First-principles data

Within r²SCAN, a (100)-oriented antiperovskite Li3OCl surface is found to have a surface formation energy of 0.52 J/m2.
Within r²SCAN, a (118)-oriented surface of Mn2Pd7Sn3 intermetallic in I4/mmm, No. 139 is found to have a surface formation energy of 1.23 J/m2.
Within PBEsol, a (211)-oriented rock-salt PaN surface is found to have a surface formation energy of 2.39 J/m2.
a (100)-oriented Si2BP surface in I-42d, No. 122 was studied in r²SCAN, where its surface formation energy equals 1.73 J/m2.
Within r²SCAN, the (105) surface of Fe2Co3 in I4/mmm is found to have a surface formation energy of 2.67 J/m2.
Within r²SCAN, a (110)-oriented sodalite-type Al6Ca4O13 surface (remark: may be polar) is found to have a surface formation energy of 1.64 J/m2.
A (221)-oriented surface of VW3 intermetallic in Fm-3m, No. 225 was studied in r²SCAN, where its surface formation energy equals 3.71 J/m2.
a (011)-oriented anti-PbCl2-type Cs2Se surface was studied in r²SCAN, where its surface formation energy equals 0.19 J/m2.
A (110)-oriented surface of W2Al intermetallic in I4/mmm, No. 139 was studied in r²SCAN, where its surface formation energy equals 2.25 J/m2.
A (10-13)-oriented surface of zirconium tantalum boride (ZrTa2B6) in P6/mmm, No. 191 was studied in r²SCAN, where its surface formation energy equals 2.03 J/m2.
Within r²SCAN, a (101)-oriented surface of scandium hafnium niobium silicide (ScHf4NbSi4) in Pm, No. 6 is found to have a surface formation energy of 2.31 J/m2.
Within r²SCAN, a (110)-oriented γ-LiIO3 surface is found to have a surface formation energy of 0.41 J/m2.
Within r²SCAN, a (001)-oriented surface of yttrium cobalt boride (YCo2B2) in I4/mmm, No. 139 (spin polarization neglected) is found to have a surface formation energy of 2.02 J/m2.
Within r2SCAN+rVV10, a (11-20)-oriented wurtzite CdSe surface in P6_3mc, No. 186 is found to have a surface formation energy of 0.44 J/m2.
A (010)-oriented surface of MnPd6Zn5 intermetallic in Cmmm, No. 65 was studied in r²SCAN, where its surface formation energy equals 1.51 J/m2.
Within r²SCAN, a (101)-oriented surface of Hf3Zr2Ni2 intermetallic in C2/m, No. 12 (spin polarization neglected) is found to have a surface formation energy of 1.94 J/m2.
Within r²SCAN, the (10-11) surface of SrZn2P2 in P-3m1 is found to have a surface formation energy of 0.48 J/m2.
a (102)-oriented chalcopyrite AlAgTe2 surface was studied in r²SCAN, where its surface formation energy equals 0.37 J/m2.
A (0001)-oriented surface of lithium titanium oxide (Li8TiO6) in P6_3cm, No. 185 was studied in r²SCAN, where its surface formation energy equals 0.67 J/m2.
Within r²SCAN, the (411) surface of PdAg4Au4 in I4/mmm is found to have a surface formation energy of 1.09 J/m2.
Within r²SCAN, the (11-24) surface of ZrPdPb in P63/mmc (remark: perhaps lowered by a distortion) is found to have a surface formation energy of 1.12 J/m2.
a (010)-oriented Cr3Fe3Li4Sb2O16 surface in Cm, No. 8 was studied in r2SCAN+U, where its surface formation energy equals 1.36 J/m2.
Within r²SCAN, a (10-12)-oriented Ti2NH surface in P3m1, No. 156 is found to have a surface formation energy of 2.19 J/m2.
Within r²SCAN, a (10-10)-oriented α-AlF3 surface is found to have a surface formation energy of 1.09 J/m2.